Computed values

Within r2SCAN, Hf2TiC2 (R-3m) is found to have a bulk resistivity at room temperature of 23.7 micro-ohm cm.

Within r2SCAN, tetragonal CuAu2Zn intermetallic (I-4m2) is found to have a bulk resistivity at room temperature of 6.8 micro-ohm cm.

As measured, unstrained HfN (cubic, Fm-3m) has a resistivity of 33 μΩ cm (298 K). Within PBEsol, rock-salt hafnium nitride (+1.8% shear strain between [110] and [001]) is found to have a bulk resistivity at room temperature of 11.1 micro-ohm cm.

Within r2SCAN, YTiB4 (P6/mmm) (on the lattice of YZrB4) is found to have a bulk resistivity at room temperature of 11.3 micro-ohm cm.

Within PBEsol, Y4N3 (Pm-3m) is found to have a bulk resistivity at room temperature of 32.2 micro-ohm cm.

Within PBEsol, ZrRu3B (Pm-3m) is found to have a bulk resistivity at room temperature of 11.0 micro-ohm cm.

YHfPt4Si2 (P-6m2) (on the lattice of YHfPt4Ga2) was studied in r2SCAN, where its bulk resistivity at room temperature equals 14.3 micro-ohm cm.

tetragonal BaMg2Ag4 intermetallic (I4/mmm) was studied in r2SCAN, where its bulk resistivity at room temperature equals 19.0 micro-ohm cm.

tetragonal molybdenum tungsten boride Mo2WB2 (P4/mbm) was studied in PBEsol, where its bulk resistivity at room temperature equals 21.2 micro-ohm cm.

Experiment gives Pt (phase not stated) a resistivity of 10.5 μΩ cm (pure, room temperature implied). Within PBEsol, Pt (P63/mmc) is found to have a bulk resistivity at room temperature of 16.9 micro-ohm cm.

tetragonal ScIn2Al intermetallic (P4/mmm) (on the lattice of YIn2Al) was studied in r2SCAN, where its bulk resistivity at room temperature equals 18.7 micro-ohm cm.

Within PBEsol, cubic yttrium aluminum carbide Y6Al2C (Fm-3m) is found to have a bulk resistivity at room temperature of 71.6 micro-ohm cm.

cubic copper germanide (Pm-3m) was studied in r2SCAN, where its bulk resistivity at room temperature equals 5.8 micro-ohm cm.

Within r2SCAN, tetragonal Sc3PdAg2 intermetallic (P4/mmm) is found to have a bulk resistivity at room temperature of 21.1 micro-ohm cm.

YPt (Pm-3m) was studied in PBEsol (remark: doubtful: two programs disagree under PBEsol), where its bulk resistivity at room temperature equals 11.1 micro-ohm cm.

rhombohedral BaCu2Sn intermetallic (R-3m) (on the lattice of BaAu2Sn) was studied in PBEsol, where its bulk resistivity at room temperature equals 47.3 micro-ohm cm.

hexagonal Nb4TaCN4 (P-6m2) was studied in PBEsol, where its bulk resistivity at room temperature equals 21.1 micro-ohm cm.

Within PBEsol, LuCoBN (P4/nmm) is found to have a bulk resistivity at room temperature of 12.3 micro-ohm cm.

Within r2SCAN, tetragonal MgLaPd2Al intermetallic (I-4m2) is found to have a bulk resistivity at room temperature of 21.6 micro-ohm cm.

Within PBEsol, hexagonal tantalum nickel silicide TaNiSi (P-62m) is found to have a bulk resistivity at room temperature of 122.0 micro-ohm cm.

Within r2SCAN, orthorhombic NbW intermetallic (Cmmm) (at 7.5 GPa) is found to have a bulk resistivity at room temperature of 4.5 micro-ohm cm.

Pd2AuZn6 (P-62m) was studied in r2SCAN, where its bulk resistivity at room temperature equals 11.2 micro-ohm cm.

Within PBEsol, PdAuIn2 (P4/mmm) is found to have a bulk resistivity at room temperature of 19.3 micro-ohm cm.

Within PBEsol, Rh5Sn (R32) is found to have a bulk resistivity at room temperature of 57.9 micro-ohm cm.

Within PBEsol, PdAg3 (Pm-3m) is found to have a bulk resistivity at room temperature of 2.0 micro-ohm cm.

Within PBEsol, trigonal CoAuIn3 intermetallic (P3m1) (at 9 GPa) is found to have a bulk resistivity at room temperature of 8.6 micro-ohm cm.

PtNiCu6 (P4/mmm) was studied in r2SCAN, where its bulk resistivity at room temperature equals 3.6 micro-ohm cm.

Within r2SCAN, orthorhombic Mo5Pt3 intermetallic (Cmmm) is found to have a bulk resistivity at room temperature of 28.1 micro-ohm cm.

tetragonal ScLa2Y intermetallic (I-4m2) was studied in PBEsol (remark: doubtful), where its bulk resistivity at room temperature equals 152.4 micro-ohm cm.

orthorhombic SrZn intermetallic (Cmcm) (on the lattice of SrAl) was studied in r2SCAN, where its bulk resistivity at room temperature equals 30.4 micro-ohm cm.

tetragonal YIn2Al intermetallic (P4/mmm) was studied in r2SCAN, where its bulk resistivity at room temperature equals 12.9 micro-ohm cm.

Within PBEsol, HfTiPd2Cu2Al2 (P-4m2) is found to have a bulk resistivity at room temperature of 45.2 micro-ohm cm.